First-principles data

substitutional Ni (on Ti) at the (113) twin interface in Strukturbericht C54 TiSi2, areal solute density 1.4 atoms/nm², lattice parameters ordered a < b < c / DFT-r2SCAN / minimum Ni-Si distance: 2.30 Å / Q_Bader of solute Ni: -0.53 e / normal expansion relative to the clean grain boundary: -0.05 Å